scandium trifluoride (space group R-3c, no. 167); r²SCAN; mean net atomic charge of Sc from Bader analysis 2.29 e; mean net atomic charge of F from Bader analysis -0.76 e
TaCu2Au3 (space group P4/mmm, no. 123); r²SCAN; mean net atomic charge of Ta from Bader analysis 1.17 e; mean net atomic charge of Cu from Bader analysis 0.33 e; mean net atomic charge of Au from Bader analysis -0.61 e
Hf3CAs (space group Cmcm, no. 63); r²SCAN; mean net atomic charge of Hf from Bader analysis 1.38 e; mean net atomic charge of C from Bader analysis -2.28 e; mean net atomic charge of As from Bader analysis -1.85 e
Zr5Ga (space group Cmmm); r²SCAN; mean net atomic charge of Zr from Bader analysis 0.31 e; mean net atomic charge of Ga from Bader analysis -1.54 e
In3Ga12Al (space group P4/mmm); r²SCAN; mean net atomic charge of In from Bader analysis 0.21 e; mean net atomic charge of Ga from Bader analysis -0.11 e; mean net atomic charge of Al from Bader analysis 0.72 e
Lu4Zr3O12 (space group P-1); r²SCAN; mean net atomic charge of Lu from Bader analysis 2.21 e; mean net atomic charge of Zr from Bader analysis 2.67 e; mean net atomic charge of O from Bader analysis -1.40 e
MoCrMnGa (space group F-43m); r²SCAN; mean net atomic charge of Mo from Bader analysis -0.26 e; mean net atomic charge of Cr from Bader analysis 0.40 e; mean net atomic charge of Mn from Bader analysis 0.35 e; mean net atomic charge of Ga from Bader analysis -0.48 e
Heusler Ni2ZnGe; r²SCAN; mean net atomic charge of Ni from Bader analysis -0.19 e; mean net atomic charge of Zn from Bader analysis 0.38 e; mean net atomic charge of Ge from Bader analysis -0.01 e
LaTiSn (space group P4/nmm, no. 129); r²SCAN; mean net atomic charge of La from Bader analysis 1.19 e; mean net atomic charge of Ti from Bader analysis 0.83 e; mean net atomic charge of Sn from Bader analysis -2.02 e
Nb2Co5GaB2 (space group P4/mbm); r²SCAN; mean net atomic charge of Nb from Bader analysis 1.23 e; mean net atomic charge of Co from Bader analysis -0.29 e; mean net atomic charge of Ga from Bader analysis 0.15 e; mean net atomic charge of B from Bader analysis -0.58 e
TiAgAuZn (space group F-43m, no. 216); r²SCAN; mean net atomic charge of Ti from Bader analysis 1.49 e; mean net atomic charge of Ag from Bader analysis -0.52 e; mean net atomic charge of Au from Bader analysis -1.27 e; mean net atomic charge of Zn from Bader analysis 0.30 e
SrAu2ZnIn (space group I-4m2, no. 119); r²SCAN; mean net atomic charge of Sr from Bader analysis 1.46 e; mean net atomic charge of Au from Bader analysis -1.08 e; mean net atomic charge of Zn from Bader analysis 0.25 e; mean net atomic charge of In from Bader analysis 0.44 e